Simulation summary

Within rVV10, a neutral W vacancy (site 2 of 2) in NbW2S3Se3 [P3m1] (36-atom cell) is found to have a density of electronic states g(E) within roughly 0.4 eV on either side of the Fermi level of 0.494 states/eV per atom. Within GGA-PBEsol, the (010) surface of TiMoTaC3 [C2/m] (t_film = 13.9 Å) is found to have a density of electronic states g(E) within roughly 0.2 eV on either side of the Fermi level of 0.508 states/eV per atom. Within optB88-vdW, Ba2Ca7 [P-31m] is found to have a mean atomic volume of 42.5 Å3/atom. Within GGA-PBEsol, a (10-10) film of SmCd2 (about 9 Å thick, with Li for the outermost Cd) is found to have a net magnetic moment μ of 2.15 μB per atom.